First-principles data

IrPS (space group P213), P vacancy, in the growth that favours it most by r2SCAN with HSE06 band edges -> E_f(q = +1, EF = E_VBM) 2.04 eV, E_f(q = 0, EF = E_VBM) 3.22 eV, E_f(q = -1, EF = E_VBM) 4.79 eV, E_f(q = -2, EF = E_VBM) 6.92 eV, E_f(q = -3, EF = E_VBM) 9.64 eV
InAsS3 (space group Pnma), Se on As's site, in the growth that favours it most by r2SCAN+rVV10 with HSE06 band edges -> defect formation enthalpy with the Fermi energy at midgap 0.79 eV
(0001)-oriented InGeTe₃ surface (space group R3̄, no. 148), top layer 3 Te, then Ge by r2SCAN+rVV10 -> cleavage energy 18.1 meV/Å², direction-averaged surface stress (tensile positive) 0.0 N/m
K2Fe(SO4)F3 (space group Pbcn), (110) surface, ending in half a plane of O over K by r2SCAN+U -> surface energy 0.3 J/m²